According to optB88-vdW//rev-vdW-DF2, rutile ZnF$_{2}$ (remark: not checked against measurements) has a Gibbs formation energy at 200 °C under 1 bar F$_{2}$, from solid Zn, harmonic phonons of -2.195 eV/atom, a Gibbs formation energy at 300 °C under 1 bar F$_{2}$, from solid Zn, harmonic phonons of -2.140 eV/atom and a Gibbs formation energy at 400 °C under 1 bar F$_{2}$, from solid Zn, harmonic phonons of -2.086 eV/atom.
According to r2SCAN, an O vacancy in amorphous In-Ga-Zn oxide (In:Ga:Zn = 2:1:2) (mean over O sites bonded to 1 In + 2 Ga + 1 Zn) (remark: a learned potential made the glass; not checked against measurements) has an energy relative to the average O site, charge +2 of 0.65 eV.
According to HSE06, an O vacancy–N complex near the amorphous Al$_{2}$O$_{3}$/bixbyite In$_{2}$O$_{3}$(001) interface (5.2 Å from interface 1 on the amorphous Al$_{2}$O$_{3}$ side) (remark: one site in one model; this method missed its lab check) has a one third of the trace of the 14N hyperfine tensor A, atom with the most spin, charge state +3 of 30.0 MHz.
At the r2SCAN level, an O atom (bonded to 1 Ga and 2 Zn; 3.46 Å from the defect) at interstitial H (charge -1; as a hydroxyl; nearest metals Zn at 2.4 Å, Ga at 2.5 Å, Zn at 3.0 Å, In at 3.2 Å and Ga at 3.3 Å) in amorphous multicomponent oxide with In, Ga and Zn cations in a mole ratio of 4:2:3 (remark: such values missed their lab check; a learned potential made the glass; it may ionize in a larger cell; metals trap two of the electrons, and in HSE06 such forms are almost never as stable as charge +1; includes a lasting rearrangement of the glass; the sign means little, as η is near 1) shows a C_Q (e²qQ/h) of ¹⁷O of 5.22 MHz and an EFG tensor asymmetry of 0.94.
At the r2SCAN level, a vacancy–H defect pair (V$_{\mathrm{Ga}}$–H$_{\mathrm{i}}$) in InGaZnO$_{4}$ (space group P2/m) (ordered-cation model, N↑ − N↓ equivalent to 1 μB at q = -1 and 0 μB at q = -2) (remark: one charge is never the lowest (negative U); such barriers missed their lab check, and real ones can be far lower) shows an E$_{b}$,n (classical, CC diagram, q = -1 before capture) of 0.20 eV, a Marcus barrier height for electron trapping at the defect with charge -1 of 0.23 eV and a Marcus barrier height for hole trapping at the defect with charge -2 of 0.04 eV.
At the r2SCAN+rVV10 level, ZrO$_{2}$:Cd (9.38 cat%) in the monoclinic P21/c phase with compensating V_O on 4.69% of sites (fully relaxed, single Zr$_{29}$Cd$_{3}$O$_{61}$ SQS) (remark: not checked against measurements) shows a mean high-frequency relative permittivity of 4.77.
At the PBE0-D3(BJ)//ωB97X-D3(BJ) level, the gas-phase dissociative electron attachment e⁻ + Hf(tBu)Cl3 → Hf(tBu)Cl2 + Cl⁻ (remark: not checked against measurements) shows a thermochemical threshold E$_{th}$(0 K) of 1.82 eV.
According to ωB97M-V/SMD//B3LYP-D4 with no outer waters, aqueous [Ta(C6H4O2)2(OH)(H2O)2] (pentagonal bipyramidal, singlet, ligand bound by 4 phenolic O; ligand, in any protonation state: catecholate) has a lowest Wiberg bond order from Ta to the ligand's phenolic O of 0.66, a highest Wiberg bond order from Ta to the ligand's phenolic O of 0.70, a Wiberg bond order of the Ta–hydroxide bond of 0.95, a lowest Ta–OH2 Wiberg bond index of 0.32 and a highest Wiberg bond index (WBI) between Ta and a coordinated water molecule of 0.36.
According to PBEsol, ZrO$_{2}$ with the tetragonal P42/nmc structure (pinned to the (101) surface mesh of the polar phase at 0% biaxial strain, own lowest-energy film orientation) (remark: not checked against measurements) has a calculated VBM–CBM gap of 4.04 eV.
At the RPBE on rescaled r2SCAN geometries level, a free-standing 0.67 nm thick (110) film of Mo (space group Im-3m) (3 atomic layers, with 7.1 F atoms/nm² adsorbed in an ordered layer on the top face, 300 K, current along [001]) (remark: not checked against measurements) shows a ballistic-limit G/W of 9.17 G₀/nm, a conductance per unit cross-section in the ballistic limit of 1.06 ×10¹⁵ S/m², a bulk-normalized ballistic conductance per area of 0.847, an electrical conductivity normalized to the bulk value for the same constant relaxation time of 0.656 and a ballistic conductance ratio G/G$_{clean}$ (same crystallographic direction) of 0.706.
According to PBE0-D3(BJ)//ωB97X-D3(BJ), the gas-phase dissociative electron attachment e⁻ + TiOF2 → TiF2 + O⁻ (remark: not checked against measurements) has a thermochemical threshold E$_{th}$(0 K) of 5.12 eV.
According to r2SCAN + T-matrix and Boltzmann transport, Sb on Si's site in 4H-SiC (space group P63mc) (4H polytype, hexagonal (h) Si site, charge +1, no free-carrier scattering, 1e20 defects/cm³) (remark: this method missed its lab check on dopants that give free carriers; the defect's scattering is probably a little low) has an avg. phonon-defect relaxation rate 1/τ$_{def}$ (f = 2 THz) of 1.1 ns⁻¹, an avg. phonon-defect relaxation rate 1/τ$_{def}$ (f = 3 THz) of 10 ns⁻¹, an avg. phonon-defect relaxation rate 1/τ$_{def}$ (f = 4 THz) of 95 ns⁻¹, an avg. phonon-defect relaxation rate 1/τ$_{def}$ (f = 6 THz) of 230 ns⁻¹, an avg. phonon-defect relaxation rate 1/τ$_{def}$ (f = 8 THz) of 74 ns⁻¹ and an avg. phonon-defect relaxation rate 1/τ$_{def}$ (f = 12 THz) of 66 ns⁻¹.
At the r2SCAN+rVV10 level, an Al atom (in C4H10AlO; bonded to O and C, and to 2 Ru of the surface) of reacted AlMe2(OiPr) (split into C4H10AlO (on Ru) and CH4 (with H from the slab, with no bond to the surface)) on H/Ru(0001) (1 ML, fcc hollow) (adsorbate coverage of 0.99 per nm²) (remark: other products may be lower) shows a bonded Al–O distance of 1.74 angstrom, a bonded Al–C distance of 1.95 angstrom, a length of the shortest bond from aluminum to surface ruthenium of 2.56 angstrom, a distance from Al to the farthest surface Ru atom bonded to it of 2.58 angstrom and a Δz above the uppermost heavy atom of the adsorbate-free surface of 2.2 angstrom.
At the PBEsol level, N at the Σ3 (112)[1-10] symmetric tilt grain boundary in bcc W (one solute atom per 0.74 nm²) (remark: only its sign in r2SCAN was checked against measurements) shows a free-surface minus interface segregation energy per solute atom (Rice-Wang, negative = embrittling), with the most stable site on either fracture surface of -1.04 eV.
According to transition-state theory on optB88-vdW//r2SCAN+rVV10, the reaction N-H* + Mo(MeCp)(CO)2(NO) → N-Mo(CO)2(NO)* + MeCpH (Mo(MeCp)(CO)2(NO) = dicarbonyl(methylcyclopentadienyl)(nitrosyl)molybdenum) at a full inhibitor layer of acetic acid (bound by AcOH + NH2* → C2H3O2* + NH3; 4.3 per nm²) on a-Si$_{3}$N$_{4}$ slab terminated by NH$_{2}$ (4.3 nm⁻²) and NH (4.3 nm⁻²) (1.16 nm² slab cell, gas phase at 10 Pa) (remark: not checked against measurements; its edge-sharing tetrahedra may be unusually reactive; one patch of a glass that a learned potential made; the slab has a lower form; with estimated vibrations) has a decadic logarithm of the rate coefficient in s⁻¹ for reaction out of the adsorbed state at 250 °C of -13.3.
At the rev-vdW-DF2//r2SCAN+rVV10 level, the reaction Cl* + H* → HCl(g) (recombinative desorption) at the two atoms of one dimer (Ge-Cl and Ge-H) on otherwise H-covered Si(001)-2×1, with its top two layers of Ge (2.36 nm² cell) (remark: not checked against measurements) shows a ΔE to the non-interacting products (reaction energy) of 1.73 eV, a reaction energy with products still adsorbed of 1.47 eV and an energy of desorption of the gaseous product of 0.26 eV.
At the ωB97M-V//ωB97X-D3(BJ) level, gaseous GaPhCl2 (name: dichloro(phenyl)gallium) (remark: not checked against measurements) shows a vertical IE of 9.61 eV, an adiabatic ionisation energy of 9.29 eV, an EA (vertical) of 0.20 eV, an adiabatic electron affinity of 1.27 eV and an anion vertical detachment energy of 2.48 eV.
According to LAK, V3B4 (space group Immm) (r2SCAN structure, axes a < b < c) has an areal ballistic conductance for transport normal to the (111) plane of 0.800 ×10¹⁵ S/m².
At the r2SCAN+rVV10 on rescaled rev-vdW-DF2 geometries level, a substitutional bromine impurity on a host site 2.2 Å below the stepped (211) face of rhodium (remark: the same calculation in rev-vdW-DF2 missed its lab check on pure metals; the slab may have a lower magnetic state) shows a substitution energy ΔE$_{sub}$ (Br source: HBr gas minus 0.5 H$_{2}$, Rh sink: solid Rh) of 2.99 eV and an E$_{seg}$ (vs. equivalent site 4.5 Å deep, negative when this site is preferred) of -0.51 eV.
According to HSE06 on r2SCAN geometries, an O atom (bonded to 2 In and 1 Ga at 1.88 to 2.18 Å) in amorphous In-Ga-Zn oxide (In:Ga:Zn = 3:1:1) (defect-free, quenched sample 3) (remark: such values missed their lab check; a learned potential made the glass) has a C_Q (e²qQ/h) of ¹⁷O of 4.11 MHz.
According to r2SCAN-D4//ωB97X-D3(BJ), the gas-phase dissociative electron attachment e⁻ + IrH → Ir⁻ + H (remark: not checked against measurements) has a thermochemical threshold E$_{th}$(0 K) of 1.54 eV.
According to r2SCAN+rVV10, the intralayer interstitial S_i in free-standing Janus 2H WSSe monolayer (remark: the same atoms are lower as another defect; not checked against measurements) has a binding energy of the free neutral atom to the sheet (positive if bound) of -2.30 eV.
At the ωB97X-D3(BJ) level, gaseous Hf(MeCp)(NMe2)3⁺ (doublet, cation of: tris(dimethylamido)(methylcyclopentadienyl)hafnium) shows a net atomic charge of hafnium in the Hirshfeld scheme of 0.63 e, a net Hirshfeld charge on the C₅H₄Me ligand of 0.13 e, a min. Hirshfeld charge, single NMe2 ligand of -0.08 e, a highest net Hirshfeld charge of any dimethylamide ligand of 0.37 e, a spin population (Hirshfeld) of the hafnium atom of -0.01 and a Hirshfeld ρ$_{spin}$(MeCp) of 0.06.
At the scalar-relativistic Hartree-Fock level, an isolated neutral Ar–Bi atom pair (lowest electronic state found, relative to the separated-atom limit) (remark: not checked against measurements) shows an interaction energy ΔE$_{int}$ at 0.7 Å of 736.0 eV, an interaction energy ΔE$_{int}$ at 0.8 Å of 455.5 eV and an interaction energy ΔE$_{int}$ at 0.9 Å of 294.6 eV.
At the optB88-vdW//rev-vdW-DF2 level, Br overlayer of adatoms on Al-terminated Al$_{3}$Ti(110) (A = 1.4 nm²) (remark: not checked against measurements; the surface itself rearranges; at best metastable in rev-vdW-DF2; may be far too high, as forms that rebuild the surface were set aside) shows an E$_{f}$ per adsorbate at 9.3 nm⁻² (average, referenced to Br$_{2}$(g)) of -1.76 eV.
At the r2SCAN level, an O atom (bonded to 3 Ga; 2.18 Å from the defect) at an O vacancy holding two H (charge 0; as two H on metals; the missing O was bonded to 3 Ga; nearest metals Ga at 2.0 Å, Ga at 2.0 Å, Ga at 2.5 Å, Ga at 3.2 Å and Ga at 3.6 Å) in indium gallium oxide (amorphous, 1 In per 5 Ga) (remark: not checked against measurements; a learned potential made the glass; with the core hole its sign may differ) shows an O 1s XPS binding energy shift (initial-state approximation) referenced to the mean of all O sites in the defect-free film of 0.55 eV and a defect-induced initial-state shift in the O 1s binding energy of the same atom of -0.04 eV.
According to HSE06 on r2SCAN geometries, shear displacement of 1/3[2$\bar{1}$$\bar{1}$0] across the (0001) slip plane in BN (space group P6$_{3}$mc) (shuffle-set slip) (remark: not checked against measurements) has a γ$_{us}$ (normal relaxation only) of 7798 mJ/m².
According to DLPNO-CCSD(T)/CBS//B3LYP-D4 plus ωB97M-V/SMD solvation with no outer waters, the aqueous equilibrium [Cu(C2H3N3)(H2O)2]⁺ + C2H3N3 ⇌ [Cu(C2H3N3)2]⁺ + 2 H2O (ligand, in any protonation state: 1,2,4-triazole) (remark: the same calculation in ωB97M-V/SMD missed its lab check; the method's mean absolute error on like measurements is 9.5 log units) has a decadic logarithm of the complexation constant at 25 °C of 6.8.
At the HISS level, an N(Ga)2(Al) dangling-bond defect near the interfaces of Si$_{3}$N$_{4}$ with the polar faces of Al$_{0.25}$Ga$_{0.75}$N (0.8 Å into the Al0.25Ga0.75N from interface 2, the N face, (000-1), of Al0.25Ga0.75N against Si3N4, total charge 0, reaction: N• + H2 → N-H + H) (remark: one path at one site in one model; the released atom ends up bonded, not free; more than one step, with one saddle converged; not checked against measurements) shows an E$_{a}$ (forward) of 0.42 eV and an activation energy of the reverse reaction of 0.89 eV.
At the RPBE level, InP (space group F$\bar{4}$3m) ([11$\bar{2}$] shear on (111) at fixed hydrostatic p = 8 GPa, other σ$_{ij}$ relaxed, σ and ε taken with respect to the unsheared state at p) (remark: not checked against measurements) shows an ideal shear strength (first maximum of the true stress) of 2.93 GPa and an engineering shear strain γ at the ideal shear strength of 28 %.
According to r2SCAN, an oxygen–silicon divacancy (V$_{\mathrm{O}}$–V$_{\mathrm{Si}}$) in α-quartz SiO$_{2}$ (space group P3$_{2}$21) (overall spin moment 0 μB when the defect charge is +2, 1 μB when it is +1, metastable arrangement when it is +1) (remark: one charge is never the lowest (negative U); an unsure charge correction; this method missed its lab check) has a (2+/+) thermodynamic transition level above the valence band edge of 2.60 eV and a (2+/+) thermodynamic transition level below the conduction band edge of 4.01 eV.
According to rev-vdW-DF2, Ir(C2H4)F5 adsorbed on Ir(111) (remark: this method missed its lab check) has a reaction energy to form it from solid iridium and gaseous CH$_{4}$, HF and H$_{2}$ of 3.91 eV.